DFT results

tantalum zinc boride (Ta4ZnB) in P4/mcc by the RPA on the volume (on r²SCAN's orbitals) -> equilibrium volume V0 within the random phase approximation (RPA) 14.97 Å³ per atom
sodium aluminum oxide (Na7Al3O8) in P-1 by HSE06 -> calculated energy band gap 4.57 eV
sodium iron aluminum hydride (NaFeAlH6) in F-43m by HSE06 -> calculated energy band gap 3.89 eV
ordered InSb0.5P0.5 in I-42d by r²SCAN+rVV10 -> calculated min. direct gap 0.48 eV
chromium vanadium telluride (Cr2VTe4) in C2/m by r²SCAN+rVV10 -> net spin moment 1.29 μB per atom
BiSbTe3 in R3m by rev-vdW-DF2 -> heat of formation -0.17 eV per atom
Tc-Ni compound TcNi in P4/mmm by r²SCAN -> V/N 12.3 Å³ per atom
scandium cobalt germanide (ScCoGe3) in Cmmm by r²SCAN -> net spin moment 0.00 μB per atom
FeB-type lanthanum monosilicide, without spin polarization by r²SCAN -> D_calc 5.36 g/cm3, atomisation energy per atom 5.09 eV per atom, electronic density of states at the Fermi level N(EF) 0.814 per eV per atom; vs lab value: LaSi (orthorhombic, Pnma): density 5.386 g/cm³ (X-ray density)
Nd-Fe-Al compound Nd2Fe15Al2 in R-3m by r²SCAN -> V/N 14.4 Å³ per atom
CePtBi in F-43m by r²SCAN -> calculated min. direct gap 0.13 eV
SrSc2O in R-3m by r²SCAN -> D_calc 3.74 g/cm3, formation energy ΔEcp relative to the most competing phases 338 meV per atom, atomisation energy per atom 4.44 eV per atom, electronic density of states at the Fermi level N(EF) 0.42 per eV per atom
AlPS4 in P-42c by r²SCAN+rVV10 -> heat of formation -0.69 eV per atom
actinium niobium oxide (AcNbO4) in I4_1/a by the RPA on the bulk modulus (on r²SCAN's orbitals) -> B_RPA 107 GPa
sodium magnesium rhodium hydride (NaMgRhH6) in F-43m by r²SCAN -> net spin moment 0.00 μB per atom
Sc2OSe2 in C2/m by diffusion Monte Carlo on cohesion (with LDA's fixed nodes) -> DMC cohesive energy 5.66 eV per atom
CaNiGeN in P4/nmm by r²SCAN+DMFT at 600 K, paramagnetic -> Eg (DMFT, paramagnetic) 0.0 eV
titanium nickel hydride (TiNiH3) in Cmcm by r²SCAN -> net spin moment 0.00 μB per atom
La5Sb4S in R-3m by r²SCAN -> D_calc 6.06 g/cm3, formation energy ΔEcp relative to the most competing phases 22 meV per atom, atomisation energy per atom 4.97 eV per atom, electronic density of states at the Fermi level N(EF) 0.27 per eV per atom
zinc aluminum chromium oxide (ZnAlCrO4) in Imma by HSE06 -> V/N 9.9 Å³ per atom
Sr4Zn3GaH4 in Pm by r²SCAN -> net spin moment 0.00 μB per atom
lanthanum gallium telluride (LaGaTe2) in P2_1/m by r²SCAN+rVV10 -> D_calc 6.56 g/cm3, formation energy ΔEcp relative to the most competing phases 23 meV per atom, atomisation energy per atom 4.33 eV per atom
tetragonal sodium tetrathiophosphate in P-42_1c by derived from diffusion Monte Carlo on cohesion (with LDA's fixed nodes) and from the RPA on formation and cohesion (on r²SCAN's orbitals) -> RPA underestimation of the cohesive energy 0.11 eV per atom
bismuth indium telluride (BiInTe) in P-3m1, (01-13) slab by r²SCAN+rVV10 -> electron work function 3.96 eV